Simulation summary

With r2SCAN, we obtain for a (11-2)-oriented surface of LiLa4MoTc2O12 [P-1] a surface energy of 1.37 J/m².